Computed values

According to DFT-PBEsol, tetragonal perovskite PTO has a static dielectric constant ε_0 of 77.7. In experiments on PbTiO3 (P4mm), the static permittivity is 203 (eps33, constant stress, poled). At the DFT-PBE level, Ga2SiO5 in #58 (+1% biaxial strain in the (010) plane, other dimensions held) shows a nearest-neighbor distance averaged over all atoms of 1.753 Å, a minimum first-shell coordination distance d_min of O of 1.652 Å and a longest center-to-vertex distance in the O coordination polyhedron of 1.917 Å. According to PET-OMAD-S (machine-learned potential), CdZnS2 in R3m (-3% biaxial strain in the (0001) plane) has a strain energy per atom of 14.33 meV per atom and a mean in-plane stress σ_∥ (positive = tensile) of -3.616 GPa. At the DFT-r2SCAN level, a freestanding sheet of FeCa2O3Cl (-2% biaxial strain in its plane) shows a total magnetic moment per atom of 0.66 μB/atom. According to DFT (LDA), ordered Ga0.2Al0.8Sb in #160 (-0.75% biaxial strain in the (0001) plane) has a volume per atom of 28.0 Å³ per atom. At the PBE+D3(BJ) level, cubic CsO4Cl (-0.5% uniaxial strain along [110]) shows an average electron effective mass of 0.57 mₑ. According to PET-OMAD-S+D3(BJ) (machine-learned potential), Mg3Se2Te in #186 has a volume per atom of 27.4 Å³ per atom. According to DFT (LDA), NbTa2C3 in #164 has a volume per atom of 10.8 Å³ per atom. At the DFT (LDA) level, ordered W0.4Mo0.6 in #12 (+1% uniaxial strain along [001]) shows a DOS near E_F (about ±0.2 eV) of 0.582 states/eV per atom. At the MACE-MPA-0 (machine-learned potential) level, HfZrN2 in Fdd2 shows a volume per atom of 11.9 Å³ per atom. According to DFT-HSE06, Pb2SnTiO6 in P4mm has a calculated direct gap E_g,dir of 3.342 eV. According to LDA (VWN), a sheet of CuScAsCl has a DOS near E_F (about ±0.2 eV) of 0.940 states/eV per atom. At the DFT-PBEsol level, anatase-type zirconium dioxide (-3% biaxial strain in the (110) plane) shows a min. optical phonon freq. at Γ (imag. as negative) of 89.80 1/cm, an average high-frequency dielectric constant of 4.504 and an orientationally averaged refractive index in the long-wavelength limit of 2.122. In experiments on unstrained ZrO2 (phase not stated), the electronic permittivity is 4.8 (refractive index squared) and the refractive index is 2.1585 (single crystal, at 589.3 nm). At the DFT-PBE level, CuRu4Ta2Ti3 in #99 shows a DOS near E_F (about ±0.2 eV) of 0.469 states/eV per atom. At the rigid-ion Morse (force field) level, SnGe2O6 in C222 shows a volume per atom of 19.2 Å³ per atom. At the PBE+D3(BJ) level, MgSiN2 (magnesium silicon nitride) in #187 shows a DOS near E_F (about ±0.2 eV) of 0.617 states/eV per atom and a ⟨v_F⟩ of 2.060 10⁵ m/s. At the DFT-PBEsol level, WHf3O8 in #115 shows a DOS near E_F (about ±0.4 eV) of 0.313 states/eV per atom. According to DFT-PBEsol, Nb2NAsO in P2/m (at 2 GPa) has a longest center-to-vertex distance in the N coordination polyhedron of 2.038 Å and a ΔV/V of -1.516 %. According to B3LYP, ordered Cd0.2Mg0.8O in #119 (-0.8% biaxial strain in the (001) plane) has a calculated direct gap E_g,dir of 3.744 eV. According to MACE-MPA-0 (machine-learned potential), VZr2N3 in #12 (+2% biaxial strain in the (001) plane) has a volume per atom of 11.7 Å³ per atom. According to DFT-r2SCAN, Ta2Y2SrO9 in #139 (at 4 GPa) has a volume per atom of 13.1 Å³ per atom. According to DFT-PBEsol, AlInCdO4 in #160 (+1% uniaxial strain along [11-20]) (remark: doubtful: the differences between the cells may be largely numerical noise or rounding) has an average electron effective mass of 0.22 mₑ. At the DFT-PBEsol level, CoB (cobalt monoboride) in #62 (+1.2% uniaxial strain along [010]) shows a calculated band gap of 0.00 eV. In the lab, unstrained CoB (Pnma) shows a band gap of 0 eV (a metal, no gap). At the PET-MAD-S 1.6 (machine-learned potential) level, Sn2TiSi3O12 in #3 (+2% biaxial strain in the (100) plane, other dimensions held) shows a strain energy per atom of 2.120 meV per atom and a mean in-plane stress σ_∥ (positive = tensile) of 1.123 GPa.